First-principles data

* ordered CdS$_{0.5}$Se$_{0.5}$ (space group P-4m2, No. 115), uniaxial strain ∥ [001]: -1%: AM05 theoretical electronic band gap 0.74 eV